Calculated properties

## CuInLaZn [F-43m]
r2SCAN results
C_abs/V of a small sphere in water (400–700 nm): 20 μm²/μm³
C_abs/V of a small sphere in water (700–1350 nm): 3.9 μm²/μm³